DD-r²SCAN run on monoclinic zirconium(IV) oxide [#14], germanium-vacancy pair (GeZr–VO), global-minimum configuration found for each charge state (remark: not checked against measurements) finished: min eig(P_ij), elastic dipole tensor, q = +2, E_F − E_VBM = 0 (positive for expansion) = -12.8 eV, middle of the three eigenvalues of the elastic dipole P, charge state q = +2, Fermi level pinned at the VBM, P > 0 for expansion = -8.2 eV, elastic dipole tensor, max. principal value (q = +2, E_F at VBM, > 0 for expansion) = 6.0 eV
harmonic transition-state theory on rev-vdW-DF2 run on CH₃NCH* dissociation to CH₃NC* + H* on the CoSi(100) surface exposing both Co and Si (remark: this method missed its lab check on barriers) finished: decadic logarithm of the forward rate coefficient in s⁻¹ at 200 °C = 5.6, decadic logarithm of the forward rate coefficient in s⁻¹ at 300 °C = 7.2, decadic logarithm of the forward rate coefficient in s⁻¹ at 400 °C = 8.4, log10 k_b (s⁻¹ per site, unit coverages) at 300 °C = 7.0
r²SCAN ΔSCF run on germanium (Ge), arsenic-oxygen pair (As(Ge)–Oᵢ), at the measured lattice, charge +1, atom: As with 4 Ge at 2.44 to 2.50 Å and 1 O at 2.85 Å, part of the defect (remark: such values missed their lab check; one k-point can split like atoms by about 0.3 eV) finished: ΔE_B(As 3d) relative to As_Ge (q = +1) = -0.15 eV, As 3d initial-state CLS vs. As_Ge (q = +1) = -0.16 eV, final-state contribution to the As 3d core-level shift relative to As on the Ge site in charge state +1 = 0.01 eV
rev-vdW-DF2 on r²SCAN+rVV10 geometries run on Al adatom on porous free-standing graphene lacking one six-atom ring, the 6 dangling-bond edge atoms each capped by one H (remark: not checked against measurements) finished: E_b for penetration through the sheet, from the landing site = 1.69 eV
ωB97M-V/SMD//B3LYP-D4 run on HF-assisted hydrolysis of the Si–O bond in the SiO₂ cluster model Si(OH)₃-OSiH₃ in aqueous solution, 1 M etchant, 3 more waters treated explicitly, associative channel (remark: this method missed its lab check; in ωB97M-V/SMD it lies below a neighboring minimum, so is no barrier from that side) finished: G_rel of the 2nd TS (H transfer, 25 °C, reference: reactants at infinite separation) = 80.8 kJ mol⁻¹, Gibbs free energy of TS3 (H transfer) relative to the separated reactants at 25 °C = 82.8 kJ mol⁻¹, G_rel of the 4th TS (Si–O bond-breaking step, 25 °C, separated reactants as reference) = 77.8 kJ mol⁻¹
r2SCAN run on amorphous InGaZnO4 of low density (4.75 g/cm³), Ga atom (neighbours O at 1.82, 1.82 and 1.91 Å; H at 1.58 Å; nearest metal Zn at 2.96 Å; 1.58 Å from the defect) at an O vacancy holding one H (charge +1; as H on metal; the missing O was bonded to 1 In, 2 Ga and 1 Zn; nearest metals Ga at 1.9 Å, Ga at 2.2 Å, In at 2.3 Å, Zn at 2.5 Å and Ga at 3.0 Å) (remark: not checked against measurements; a learned potential made the glass; without the cell's charged background, about 0.2 eV higher per unit of positive charge; with the core hole its sign may differ) finished: initial-state gallium 1s core-electron binding energy minus its mean value in the film without defects = 0.32 eV, initial-state gallium 1s core-electron binding energy minus that of the same atom without the defect = 0.26 eV
PBEsol on r²SCAN geometries run on monoclinic HfO2(010) between W(110) electrodes, model's 2 W atoms bonded to eight W and two O in the electrode in a stack (remark: atoms' shifts narrowly missed their lab check; one small model of the interface) finished: mean initial-state W 4f CLS relative to the average BE in the electrode interior = 0.36 eV, min. initial-state W 4f BE shift vs. the mean BE inside the electrode = 0.28 eV, maximum initial-state contribution to the W 4f binding-energy shift, measured from the mean line inside the electrode = 0.44 eV
PBE0-D3(BJ) run on gaseous B(NEt2)3 finished: coordination bond length B-N, central atom to ligand = 1.439 Å, IAO partial charge of the central B atom = 0.34 e, QTAIM atomic charge q(B) at the central atom = 2.24 e
PBEsol + Boltzmann transport with a constant mean free path run on tetragonal Ni1 Si3 Sr1 [#107], r2SCAN-relaxed structure (remark: not checked against measurements) finished: transverse orbital magnetoresistance Δρ/ρ at Bλ = 100 T nm (averaged over three axes) = 1.6 %, transverse orbital magnetoresistance Δρ/ρ at Bλ = 1000 T nm (averaged over three axes) = 38 %, three-axis-averaged longitudinal orbital magnetoresistance at Bλ = 100 T·nm = 0.74 %, three-axis-averaged longitudinal orbital magnetoresistance at Bλ = 1000 T·nm = 14 %
r2SCAN run on hexagonal aluminium nitride (AlN) [#186], (10-10) cleavage, B4 structure, cut through a 1.79 Å interplanar gap, each side ending in Al and N atoms finished: number of broken bonds per unit area = 12.9 per nm², longitudinal stiffness coefficient C_nnnn along the plane normal n = 412 GPa
transition-state theory on optB88-vdW//r²SCAN+rVV10 (no better than guessing on published processes) run on bare TiN(100) versus amorphous Al2O3 with 7.2 OH per nm², initial uptake of MoOCl4 after the inhibitor butanal (100 Pa; a full layer wherever it stays), precursor at 10 Pa (remark: r2SCAN+rVV10 missed its lab check on sticking probabilities; first steps on ideal surfaces, not a film's selectivity; one patch of a glass that a learned potential made; the limits are for a further step that takes 1 s or no time; the slab has a lower form; this approach missed its lab check on selectivity; uptake on Al2O3 is rough) finished: lower limit of log10 of the uptake rate on TiN(100) over that on Al₂O₃ at 250 °C = -11.7, lower limit of log10 of the uptake rate on TiN(100) over that on Al₂O₃ at 400 °C = -13.3, lower limit of log10 of the uptake rate on TiN(100) over that on Al₂O₃ at 550 °C = -14.3, upper limit of the base-10 logarithm of the uptake rate on TiN(100) relative to Al₂O₃ at 250 °C = 0.0, upper limit of the base-10 logarithm of the uptake rate on TiN(100) relative to Al₂O₃ at 400 °C = -0.4, upper limit of the base-10 logarithm of the uptake rate on TiN(100) relative to Al₂O₃ at 550 °C = -1.1
rev-vdW-DF2 run on the reaction CH3CHCH2* → CH2CHCH2* + H* on Si-terminated MnP-type RhSi(011) (axes b < a < c) (remark: this method missed its lab check) finished: E_TS − E_IS, with the adsorbed reactant as initial state = 0.62 eV, TS energy vs. gas-phase reactant = -0.34 eV
ωB97X-D3(BJ) run on Al(N(CH₃)₂)2(SiH₃) + HN(CH₃)₂ product channel of the gas-phase Al(N(CH₃)₂)3 + SiH₄ reaction finished: d(Al–Si) of the new bond in the first product = 2.43 Å, Mayer bond order of the new Al-Si bond in the first product = 0.93, q_Al (Hirshfeld, product 1) = 0.47 e, length of the new hydrogen–nitrogen bond in the second reaction product = 1.01 Å, Mayer bond index for the H-N bond formed in the second product = 0.98
rev-vdW-DF2 run on HfCp(NMe2)3 adsorbed on TiN(111), with a full layer of O in the places of the next N, associative (non-dissociative) adsorption at 0.68 nm⁻² (remark: an idealized termination; a bond of the surface opens) finished: shortest N-Ti bond length between adsorbate and surface = 2.06 Å
transition-state theory on optB88-vdW//r²SCAN+rVV10 run on a-MoO₃ surface (4.1 OH nm⁻²) representing the native oxide of molybdenum, reaction Mo(cht)(CO)3 → Mo(cht)(CO)2* + CO (Mo(cht)(CO)3 = tricarbonyl(cycloheptatriene)molybdenum), 1.46 nm² supercell, gas pressure 10 Pa (remark: r2SCAN+rVV10 missed its lab check on sticking probabilities; an upper limit; from a constrained structure, not a true saddle; one patch of a glass that a learned potential made; with estimated vibrations) finished: log10 of the reaction probability at 250 °C = -1.3
ωB97X-D3(BJ) run on gaseous Zr(OiPr)4, name: tetraisopropoxozirconium finished: Zr–O distance (center to ligand) = 1.931 Å, min ∠O-Zr-O = 109 degrees, maximum O-Zr-O angle = 110 degrees
r²SCAN+rVV10//rev-vdW-DF2 run on crystalline Sn₂F₄, molecules joined by long bonds, space group C2/c, 4 formula units per primitive cell (remark: the same calculation in rev-vdW-DF2 missed its lab check on differences between like compounds; melting and decomposition are ignored) finished: decimal logarithm of the saturated vapour pressure in Pa at 25 °C = -17.5, decimal logarithm of the saturated vapour pressure in Pa at 350 °C = -0.9, decimal logarithm of the saturated vapour pressure in Pa at 400 °C = 0.2, decimal logarithm of the saturated vapour pressure in Pa at 450 °C = 1.2, temperature for a sublimation pressure of 1 Torr = 778 K
r2SCAN run on cubic gallium(III) antimonide (GaSb) [#216], Se_Sb at the ISF on the (111) plane, net charge +1 e (remark: not checked against measurements) finished: dopant segregation energy at the site closest to the fault plane, taken from the side of the polar fault with the lower dopant energy, negative values meaning segregation is favored = -0.009 eV
r²SCAN+rVV10 run on Al/Nb co-doped orthorhombic Pbcn HfO₂ with 6.25% Al and 6.25% Nb on the cation sites, stress-free, Hf₂₈Al₂Nb₂O₆₄ SQS supercell, one configuration finished: effective CN of O = 2.9, average bond length of O = 2.060 Å
DD-RSH-CAM run on aluminium antimonide (AlSb), interstitial chlorine (Clᵢ) (remark: a lower state may be missing; this method missed its lab check) finished: highest stable charge state = 1 e, lowest stable defect charge state = -1 e
r²SCAN+rVV10 run on ferroelectric Pca21-phase HfO₂ with uncompensated V_O (3.12% of O sites), epitaxial (001) film, in-plane biaxial strain of -2%, Hf₃₂O₆₂ supercell finished: mean net Bader charge of Hf = 2.64 e, mean net Bader charge of O = -1.36 e
rev-vdW-DF2 run on PF adsorbed on Si-terminated tetragonal MoSi2(112) (remark: this method missed its lab check) finished: energy of formation from HF(g), PH₃(g) and H₂(g) = -1.01 eV
r²SCAN+rVV10 run on amorphous SiO₂ surface at a coverage of 4.1 OH per nm², surface O atom (bonded to H and Si, and to Ti of the adsorbate; donating an H bond to O; 0.6 Å below the adsorbate-free surface's top heavy atom) beside intact adsorbed TiF4, areal coverage of 0.69 per square nanometer (remark: one small patch, and a learned potential made the glass; the surface is metastable, as it has a lower form) finished: O-H bond distance = 0.99 Å, O-Si bond distance = 1.63 Å, bond length between surface O and adsorbate Ti = 2.27 Å, H···O distance of the donated hydrogen bond = 1.62 Å
r²SCAN on HSE06 geometries run on rutile tin(IV) oxide [#136], iron atom occupying a tin lattice site (FeSn), charge 0, spin 2, about D2h symmetry, nucleus: Fe with 6 O at 1.91 to 2.06 Å, part of the defect and with the most spin (remark: transition-metal guests' couplings missed their lab check; the orbital term is left out, and may be large) finished: A_iso(⁵⁷Fe) = -14.3 MHz, axial component T of the ⁵⁷Fe hyperfine tensor (A∥ = a_iso + 2T) = 2.94 MHz